First-principles data

Compound; Symmetry; System; Theory; Remark; Result
CN adlayer on the Si-terminated Mo3Si(110) surface; -; slab area 1.35 × 10⁻¹⁴ cm² per cell; rev-vdW-DF2; "not checked against measurements; the surface itself rearranges"; adlayer energy of formation normalized per adsorbate, 8.9 adsorbates per nm², reference gases CH4, NH3 and H2 2.66 eV
Ru(cyclo[C(CH(CH2)(CH3))CHCHC(CH3)CHCH]) adsorbed on Ru(10-15); -; -; rev-vdW-DF2; -; "net atoms-in-molecules (AIM) charge of the adsorbate -0.39 e; adsorption-induced work function change at a coverage of one adsorbate per 1.69 nm² -0.70 eV; highest harmonic vibrational frequency of the adsorbate 3080 1/cm"
gaseous BH2F; -; -; ωB97X-D3(BJ); -; dipole moment μ 0.79 D
BrCl⁻(g) → Br⁻(g) + Cl(g); -; -; ωB97M-V//ωB97X-D3(BJ); not checked against measurements; dissociation energy (T = 0 K) 1.46 eV
bare TiN(100); -; "reaction WF6 → WF5* + F* at a full inhibitor layer of bis(dimethylamino)dimethylsilane (bound by SiMe2(NMe2)2 → SiC4H12N* + C2H6N*; 1.1 per nm²), less one molecule per cell,, 1.78 nm² cell"; optB88-vdW//r²SCAN+rVV10; "not checked against measurements; its electronic state is in doubt"; "apparent activation energy relative to the separated reactants -2.98 eV; barrier height measured from the adsorbed state 0.56 eV; shift of the transition-state energy by the inhibitor, inhibited less uninhibited surface, each at its best site -0.33 eV; reaction energy from the separated reactants to the adsorbed products -4.49 eV"
Pca2₁ Hf0.5Zr0.5O2 with 6.25% Ga on cation sites, compensated by vacancies on 1.56% of O sites; -; (001) film biaxially strained by -3%, one Hf15Zr15Ga2O63 SQS, P reversal in 32 f.u., lowest path found, path unconstrained; HSE06 on r²SCAN+rVV10 geometries; -; computed bandgap (at the transition state) 5.16 eV
4H-SiC; P63mc; substitutional O impurity at the C site complexed with a substitutional O impurity at the C site, 4H polytype, charge -1, spin 1/2, on the hexagonal site of C and the hexagonal site of C, about C1 symmetry, nucleus: C with 4 Si at 1.86 to 1.94 Å, 4.68 Å from the atom with the most spin; HSE; -; "¹³C hyperfine A-tensor eigenvalue closest to zero 29.1 MHz; intermediate-magnitude principal value of the ¹³C hyperfine tensor 29.4 MHz; principal ¹³C hyperfine coupling constant of largest magnitude 35.7 MHz; core contribution to A_iso(¹³C) -1.57 MHz"
LiPt7; Fm-3m; crystal structure from r2SCAN; HSE06 + Boltzmann transport with a constant mean free path; not checked against measurements; "transverse ordinary magnetoresistance Δρ/ρ_0 (three-axis mean, B × mean free path = 100 T·nm) 4.1 %; transverse ordinary magnetoresistance Δρ/ρ_0 (three-axis mean, B × mean free path = 1000 T·nm) 67 %; longitudinal orbital magnetoresistance Δρ/ρ at Bℓ = 100 T nm, averaged over three axes 3.0 %; longitudinal orbital magnetoresistance Δρ/ρ at Bℓ = 1000 T nm, averaged over three axes 45 %"
decomposition of surface-bound MoF2 to surface-bound MoF and F on Mo(110) with 6.2 coadsorbed O atoms per nm²; -; slab area 1.12 × 10⁻¹⁴ cm² per cell; rev-vdW-DF2; "this method missed its lab check on clean surfaces' barriers; the layer rearranges into a higher form than its reference, and a lower one may exist"; "activation energy from the adsorbed reactant 0.49 eV; transition-state energy relative to the separately adsorbed products 0.46 eV; E_TS(covered) − E_TS(clean), both relative to the gas phase 0.53 eV"
2×1-reconstructed Si(001), otherwise Cl-terminated; -; reaction Si4H10(g) → Si2H5* + Si2H5* (dissociative adsorption) at the two atoms of one dimer (bare Si and bare Si), slab model with a 2.36 nm² lateral cell; transition-state theory on HSE06-D3(BJ)//r²SCAN+rVV10; "r2SCAN+rVV10 missed its lab check on barriers; a lower path may exist"; "log10 k (s⁻¹) for barrier crossing from the adsorbed state, 800 °C 9.1; log10 k (s⁻¹) for barrier crossing from the adsorbed state, 1000 °C 9.7"
a-SiO2 (4.1 OH/nm²); -; "reaction [CH2O3S]H* + RuO4 → [CH2O3S]ORuO2(OH)* at a full inhibitor layer of methanesulfonic acid (bound by MeSO3H + OH* → CH3SO3* + H2O; 3.4 per nm²), 1.45 nm² of surface per supercell"; r²SCAN+rVV10; "an unconfirmed saddle; one patch of a glass that a learned potential made; the slab has a lower form"; "Bader charge of the reacting C atom at the transition state -0.24 e; Bader charge of the reacting H atom at the transition state 0.48 e"
dissociative (e,2e) ionization of gas-phase Ir(N2) to N2⁺ and neutral Ir; -; -; PBE0-D3(BJ)//ωB97X-D3(BJ); not checked against measurements; 0 K thermochemical threshold energy 16.77 eV
alpha-Si3N4; P31c; Zr on Si's site, on the 6c site with 4 N neighbours at a mean 1.74 Å; DD-RSH-CAM; this charge state isn't settled; "r_min(Zr–N), charge state q = +2 1.99 Å; off-centre displacement of the Zr atom at charge +2 1.66 Å; r_min(Zr–N), charge state q = 0 1.98 Å; off-centre displacement of the Zr atom at charge 0 0.14 Å; r_min(Zr–N), charge state q = -1 2.01 Å; off-centre displacement of the Zr atom at charge -1 0.28 Å"
gas-phase dissociative ionization e⁻ + Ni(CO)2(thf) → Ni(CO)2⁺ + THF + 2 e⁻; -; thf: tetrahydrofuran; r²SCAN-D4//ωB97X-D3(BJ); "not checked against measurements; the double hybrid and the other functionals disagree"; 0 K thermochemical threshold energy 9.26 eV
gas-phase dissociative electron attachment e⁻ + Zn(OtBu) → Zn + OtBu⁻; -; -; CCSD(T)//ωB97X-D3(BJ); not checked against measurements; 0 K thermochemical threshold energy -0.40 eV
gaseous Hf(NH2)3; -; name: triamidohafnium; ωB97M-V//ωB97X-D3(BJ); -; "ΔE_relax (cation, neutral geometry → cation geometry) -0.20 eV; ΔE_relax (anion, neutral geometry → anion geometry) -0.06 eV"
Pca2_1 Hf0.5Zr0.5O2:(Al,Ce) with 6.25% Al and 3.12% Ce on the cation sublattice and 1.56% charge-compensating V_O on the O sublattice; -; zero stress, single Zr15Hf14Al2CeO63 SQS, lowest-energy unconstrained switching path found, 32 f.u. reversed; r²SCAN+rVV10; -; "volume per cation at the transition state 33.57 Å³; computed bandgap (at the transition state) 2.20 eV"
clean Cu(111) vs. amorphous SiO2 with 4.1 OH/nm²; -; "initial uptake of HfCl4 after the inhibitor trimethoxy(phenyl)silane (100 Pa; a full layer wherever it stays), 10 Pa precursor partial pressure"; transition-state theory on rev-vdW-DF2//r²SCAN+rVV10 (no better than guessing on published processes); "this method missed its lab check on sticking probabilities; first steps on ideal surfaces, not a film's selectivity; one patch of a glass that a learned potential made; the limits are for a further step that takes 1 s or no time; the slab has a lower form; this approach missed its lab check on selectivity"; "lower bound on the uptake rate on Cu(111) relative to that on SiO2 at 150 °C, as log10 -8.7; lower bound on the uptake rate on Cu(111) relative to that on SiO2 at 250 °C, as log10 -9.8; lower bound on the uptake rate on Cu(111) relative to that on SiO2 at 350 °C, as log10 -10.1; upper limit of the log10 uptake-rate ratio Cu(111)/SiO2 at 150 °C 0.1; upper limit of the log10 uptake-rate ratio Cu(111)/SiO2 at 250 °C 0.4; upper limit of the log10 uptake-rate ratio Cu(111)/SiO2 at 350 °C 0.9"
InGaZnO4; P2/m; substitutional Al impurity at the Zn site, Ga and Zn ordered in rows, charge +1, Cs symmetry, atom: the defect's Al, with 5 O as neighbours; r²SCAN; -; "on-site force constant along the stiffest axis (all other atoms fixed) 26.7 eV/Å²; intermediate principal value of the onsite force-constant tensor Φ_ii (all other atoms clamped) 25.4 eV/Å²; on-site force constant along the softest direction (all other atoms fixed) 13.2 eV/Å²"
4H-SiC substrate with its polar faces covered by nitrided SiO2; -; "Si atom (bonded to 1 N at 1.80 Å and 3 C at 1.91 to 1.95 Å; 1.3 Å into the 4H-SiC from the interface at the C face (000-1) of 4H-SiC) in a stack"; HSE; one small model of the interface; q_Si (IAO, ground state) 1.07 e
two-atom system of uncharged P and Hf in free space; -; pair energy minus the sum of the isolated-atom energies, lowest state found; scalar-relativistic r²SCAN; not checked against measurements; "pair interaction energy at an interatomic distance of 0.6 Å 826.3 eV; pair interaction energy at an interatomic distance of 0.7 Å 485.4 eV; pair interaction energy at an interatomic distance of 0.8 Å 300.9 eV"
amorphous oxide with a metal composition of In:Ga:Zn = 1:2:1; -; Ga atom (bonded to 5 O at 1.87 to 2.17 Å), quenched structure 1, no defects; r²SCAN; "such values missed their lab check; a learned potential made the glass"; "nuclear quadrupole coupling constant C_Q of ⁷¹Ga 6.5 MHz; electric field gradient asymmetry parameter 0.57"
two-atom system of uncharged Ga and Ba in free space; -; lowest-energy spin-unrestricted solution found; scalar-relativistic Hartree-Fock; unlike r2SCAN's; "number of spin-up minus spin-down electrons with the atoms 0.3 Å apart 3; number of spin-up minus spin-down electrons with the atoms 0.4 Å apart 3; number of spin-up minus spin-down electrons with the atoms 2 Å apart 3; number of spin-up minus spin-down electrons with the atoms 2.2 Å apart 3"
rock-salt-structured MgO with Mg-site Be substitution (4 in 16 f.u.); -; one quasi-random cell, (111) film clamped to the lattice of TiN, space group P1, pseudocubic axes a ≤ b ≤ c, single domain at 0 K and fixed strain; GGA-PBEsol; "not checked against measurements; for one orientation of the dopants; r2SCAN+rVV10 misses the rise in permittivity seen in real (Be,Mg)O films"; "large-signal out-of-plane permittivity over ±1 MV/cm 9.75; out-of-plane induced polarization at 1 MV/cm 0.77 μC/cm²; stored energy density at an out-of-plane field of 1 MV/cm 0.39 J/cm³"
BaTiO3 perovskite (2 Y_Ba + 1 Ba vacancy per 8 f.u.); -; lowest-energy configuration found, zero stress, space group P4mm, pseudocubic axes with a ≤ b ≤ c; DFT-LDA; "not checked against measurements; functionals give different forms of the perovskite cell; includes local shifts around the defects"; "mean polar off-centring of titanium along the a axis 0.000 Å; average b-axis polar displacement of titanium atoms 0.000 Å; average polar displacement of Ti along c 0.251 Å"
clean rhodium (111) surface; -; ordered monolayer of the phosphonic acid C12H27O3P (R-PO(OH)2 → RPO3H* + ½ H2, R = dodecyl), surface density 4.6 molecules per nm², 2 in each cell; rev-vdW-DF2; "this kind of calculation missed its lab check; such changes were mostly too negative"; change in work function after coating (Δφ) -1.84 eV
wurtzite GaN; -; substitutional Ge impurity at the N site, charge +1, spin 1, about C3v symmetry, nucleus: Ga with 3 N at 1.90 to 1.92 Å and 1 Ge at 2.35 Å, 2.35 Å from the atom with the most spin, mean of 3 alike; PBEsol on HSE06 geometries; -; "⁶⁹Ga quadrupole coupling constant 34.4 MHz; ∫(ρ↑ − ρ↓) dV over the atom's Voronoi cell 0.124 electrons"
Rh4Al13; C2/m; -; r²SCAN+rVV10//rev-vdW-DF2; -; harmonic formation enthalpy at 298 K -0.636 eV per atom
one vanadium atom on an unsupported 1H-MoSe2 monolayer with a pair of selenium vacancies stacked directly above one another in the two faces; -; -; HSE06+rVV10 on r²SCAN+rVV10 geometries; "not checked against measurements; leaving the opening costs more"; penetration barrier through the sheet from the landing site 1.84 eV
ZB InP; -; P interstitial, defect charge of +1; r²SCAN; -; "average Bader charge of 2 In atoms 4.0 Å from the defect center 0.81 e; average Bader charge of 2 In atoms 4.2 Å from the defect center 0.84 e; average Bader charge of 2 In atoms 4.4 Å from the defect center 0.81 e; Bader atomic charge at a single In site (distance to defect centre: 4.5 Å) 0.83 e; average Bader charge of 2 In atoms 4.6 Å from the defect center 0.82 e; average Bader charge of 2 P atoms 4.6 Å from the defect center -0.81 e"
the gas-phase dissociation SeCl3 → SeCl2 + Cl; -; -; ωB97M-V//ωB97X-D3(BJ); not checked against measurements; ΔE_diss(0 K) 1.01 eV
perovskite-type CaTiO3 with 1 Mg on the Ti sublattice and 1 vacancy on the O sublattice per 8 formula units; -; lowest-energy configuration found, zero stress, space group P1, pseudocubic axes with a ≤ b ≤ c; PBEsol on r²SCAN+rVV10 geometries; not checked against measurements; "a-axis Born effective charge averaged over the Mg atoms 2.70 e; avg. Mg Born effective charge (BEC, bb component) 1.89 e; mean cc component of the Born effective charge tensor of Mg 2.74 e; a-axis Born effective charge averaged over the O atoms -2.89 e; avg. O Born effective charge (BEC, bb component) -2.84 e; mean cc component of the Born effective charge tensor of O -2.88 e"